DFT results

amorphous Zn69Ga25In6 oxide was studied in r2SCAN (remark: a learned potential made the glass), where its static k value equals 12.0.
glassy Zn0.54Ge0.3W0.16O1.62 was studied in r2SCAN (remark: a learned potential made the glass), where its static k value equals 10.9.
Within r2SCAN, glassy Si0.83B0.17O1.92 (remark: a learned potential made the glass) is found to have a static k value of 3.77.
amorphous Si50K30P20 oxide was studied in r2SCAN (remark: a learned potential made the glass), where its static k value equals 5.45.
glassy Si0.46Al0.21Li0.21B0.12O1.52 was studied in r2SCAN (remark: a learned potential made the glass), where its static k value equals 5.39.
glassy silicon zirconium boron oxynitride (Zr/(Si+Zr+B) = 0.24, B/(Si+Zr+B) = 0.07, N/(N+O) = 0.3) was studied in r2SCAN (remark: a learned potential made the glass), where its static k value equals 8.03.
glassy Hf0.95Si0.05Ox was studied in r2SCAN (remark: a learned potential made the glass), where its static k value equals 17.1.
glassy lanthanum hafnium oxynitride (Hf/(La+Hf) = 0.1, N/(N+O) = 0.08) was studied in r2SCAN (remark: a learned potential made the glass), where its static k value equals 25.7.
glassy Si0.4Al0.3Y0.3O1.7 was studied in r2SCAN (remark: a learned potential made the glass), where its static k value equals 9.67.
Within r2SCAN, glassy In0.3Si0.3W0.2Zn0.2O1.85 (remark: a learned potential made the glass) is found to have a static k value of 11.1.
Within r2SCAN, glassy Si0.5Al0.34Y0.16O1.75 (remark: a learned potential made the glass) is found to have a static k value of 7.01.
glassy ZnSnOx (Zn:Sn = 53:47) was studied in r2SCAN (remark: a learned potential made the glass), where its static k value equals 14.1.
Within r2SCAN, glassy Al0.48Si0.27Y0.25O1.64 (remark: a learned potential made the glass) is found to have a static k value of 9.22.
glassy Zn0.44Ga0.27W0.2Si0.09O1.62 was studied in r2SCAN (remark: a learned potential made the glass), where its static k value equals 11.0.
glassy silicon aluminum oxynitride (Al/(Si+Al) = 0.28, N/(N+O) = 0.65) was studied in r2SCAN (remark: a learned potential made the glass), where its static k value equals 7.77.
Within r2SCAN, amorphous Ga19Te81 (remark: a learned potential made the glass) is found to have a static k value of 28.7.
Within r2SCAN, glassy Ti0.43Ge0.3Al0.27O1.86 (remark: a learned potential made the glass) is found to have a static k value of 12.9.
glassy silicon boron oxynitride (B/(Si+B) = 0.14, N/(N+O) = 0.19) was studied in r2SCAN (remark: a learned potential made the glass), where its static k value equals 4.35.
Within r2SCAN, amorphous B58Na18Si18Zn6 oxide (remark: a learned potential made the glass) is found to have a static k value of 5.16.
amorphous Ge25As5S45Te25 was studied in r2SCAN (remark: a learned potential made the glass), where its static k value equals 10.5.
Within r2SCAN, glassy silicon calcium aluminum oxynitride (Ca/(Si+Ca+Al) = 0.28, Al/(Si+Ca+Al) = 0.08, N/(N+O) = 0.4) (remark: a learned potential made the glass) is found to have a static k value of 9.39.
Within r2SCAN, glassy Al0.47Hf0.36W0.17O1.94 (remark: a learned potential made the glass) is found to have a static k value of 13.7.
Within r2SCAN, glassy Se0.5S0.28Ge0.17Ag0.05 (remark: a learned potential made the glass) is found to have a static k value of 10.0.
Within r2SCAN, glassy silicon aluminum oxynitride (Al/(Si+Al) = 0.18, N/(N+O) = 0.66) (remark: a learned potential made the glass) is found to have a static k value of 7.96.